First-principles data

| Crystal | Symmetry | Case | Theory | Remark | Total-energy difference E − E_Amm2 [meV per atom] |
|---|---|---|---|---|---|
| Pb2ZrTiO6 | #99 | - | MACE-MPA-0 (machine-learned potential) | doubtful: it relaxed to a cell whose proportions differ from the given one's by over 8% | -10.98 |
| Sr2ZrTiO6 | #38 | initial symmetry: Cm (No. 8) | LDA+U | - | 0.00 |
| Sr2ZrHfO6 | I4/m | - | RPBE | doubtful: it includes the strain energy of another functional's geometry | -23.02 |
| L11 PtCu | R-3m | - | PBE | doubtful: it includes the strain energy of another functional's geometry | -208.2 |
| BaSrZr2O6 | #65 | - | rigid-ion Morse (force field) | doubtful | 0.29 |
| KNbO3 | #221 | - | revPBE | - | 17.77 |
| B2 CoFe | #221 | - | revPBE | doubtful: it includes the strain energy of another functional's geometry | -54.75 |
| NbSe2F | P4/mmm | - | PBE | doubtful: it includes the strain energy of another functional's geometry | -7.60 |
| PbZrO3 | #62 | - | PBEsol | - | -3.52 |
| SiSn | P63mc | - | PBEsol | doubtful: it includes the strain energy of another functional's geometry | -115.1 |
| tetragonal perovskite BaTiO3 | - | - | LAK | - | 0.89 |
| Pb2SSe | P4/mmm | - | LDA (VWN) | doubtful: it includes the strain energy of another functional's geometry | -36.99 |
| Ba2BiTaO6 | #12 | - | MACE-MPA-0 (machine-learned potential) | - | -86.52 |
| NaLaZr2O6 | #225 | - | r2SCAN | - | 98.58 |
| K2TaNbO6 | #123 | - | SevenNet-0 (machine-learned potential) | - | 2.55 |
| Sr2ZrSnO6 | I4/m | - | revPBE | doubtful: it includes the strain energy of another functional's geometry | -40.32 |
| MgZnO2 | #166 | - | PBE+D3 | doubtful: it includes the strain energy of another functional's geometry | 0.49 |
| Pb2HfTiO6 | #99 | - | LDA | doubtful: it includes the strain energy of another functional's geometry | -9.86 |
| BaCaZr2O6 | Cmmm | - | PET-OMAD-S (machine-learned potential) | - | -0.66 |
| TaW | #65 | - | EAM (force field) | - | -9.34 |
| B2 NiAl | - | - | EAM (force field) | - | 60.93 |
| Ba2SnTiO6 | #225 | - | r2SCAN | - | -2.13 |